compound, space group, system, theory, remark, result
Ca3Co4Ga2, C2/m, -, PET-OMat-S (machine-learned potential), without LO-TO splitting, highest-frequency Γ mode without LO–TO splitting 284 1/cm
alpha-Sn, -, "Fe on a lattice site (Fe_Sn), 3.12% Fe doping", HSE06, -, D(E) averaged from about 0.4 eV below to about 0.4 eV above EF 0.142 states/eV per atom; largest atomic spin magnetic moment 3.684 μB